- LiCuF4 (P2_1/c, #14): r²SCAN splitting of the top two valence bands 0.35 eV